NaSc3(H2PO3)6(HPO3)2 (space group P-1); r2SCAN+rVV10; formation energy: -2.0 eV atom⁻¹
Ca2 Si6 Sr1 (space group C2/m); r²SCAN; formation energy: -0.4 eV atom⁻¹
CsCl-type PdAl; r²SCAN; formation energy: -0.9 eV atom⁻¹; vs experiment: PdAl (phase not stated): formation enthalpy = -39 kcal/mol (298 K)
Ag1 O2 Sm1 (space group R$\bar{3}$m); r²SCAN; formation energy: -2.4 eV atom⁻¹
Bi4 Se3 Te3 (space group R3m); r2SCAN+D4; formation energy: -0.4 eV atom⁻¹
beta-tantalum oxynitride; r²SCAN; formation energy: -2.2 eV atom⁻¹
AgCuCdSiTe4 (space group I-4); r2SCAN+rVV10; formation energy: -0.2 eV atom⁻¹
Ag$_2$WS$_4$ (silver tungsten sulfide) (space group I$\bar{4}$2m); vdW-DF-cx; formation energy: -0.3 eV atom⁻¹
BaZn2O3 (space group Cmc21); HSEsol; formation energy: -2.0 eV atom⁻¹
Ga2 La2 Se1 (space group R$\bar{3}$m); r2SCAN+D4; formation energy: -1.4 eV atom⁻¹
Zr3Te2 (space group I4/mmm); vdW-DF3-opt2; formation energy: -0.7 eV atom⁻¹
SiS$_2$ (silicon disulfide) (space group P6$_3$mc); HSE06+D3; formation energy: -0.7 eV atom⁻¹; vs experiment: SiS2 (Ibam): formation enthalpy = -250.6 kJ/mol (298 K)